First-principles data

Li15Au4 (I-43d) | DFT (r2SCAN) | formation energy per atom -0.3 eV/atom
Cs3Sr2Ta3O10 (I4/m) | r2SCAN+rVV10 | formation energy per atom -2.9 eV/atom
Ca7PbCu8O16 (P4/mmm) | hybrid DFT (HSE06) | formation energy per atom -1.7 eV/atom
LiZn4AuSi4F30 (P1) | r2SCAN+rVV10 | formation energy per atom -2.8 eV/atom
Ba20OTe19 (P-1) | r2SCAN+rVV10 | formation energy per atom -2.1 eV/atom
Mn3N (I4/mmm) | DFT (r2SCAN) | formation energy per atom -0.3 eV/atom [experimental value: Mn3N (phase not stated): formation enthalpy = -31.2 kcal/mol (298 K)]
Mg25Al2O28 (C2/m) | DFT (r2SCAN) | formation energy per atom -3.0 eV/atom
Sc3Ta2S10 (P-1) | r2SCAN+D4 | formation energy per atom -1.6 eV/atom
Cs2ZnO2 (Ibam) | r2SCAN+rVV10 | formation energy per atom -1.5 eV/atom
AsO2 (arsenic dioxide) (Pnma) | r2SCAN+rVV10 | formation energy per atom -1.3 eV/atom [experimental value: As2O4 (phase not stated): formation enthalpy = -189.7 kcal/mol (298 K)]
Sm2TiO5 (Pnma) | hybrid DFT (HSE06) | formation energy per atom -3.5 eV/atom
GdAg11AlAs3Se16 (Pm) | r2SCAN+rVV10 | formation energy per atom -0.3 eV/atom
PbSiO3 (lead metasilicate) (P2/c) | r2SCAN+rVV10 | formation energy per atom -2.4 eV/atom [experimental value: formation enthalpy = -273.83 kcal/mol, or -2.3749 eV/atom (alamosite)]
LiGe2N3 (Cmc21) | DFT (r2SCAN) | formation energy per atom -0.5 eV/atom
Na2GaAlO4 (P2/m) | DFT (r2SCAN) | formation energy per atom -2.4 eV/atom
NiCu11Ge3Sb (P21/m) | hybrid DFT (HSE06) | formation energy per atom 0.0 eV/atom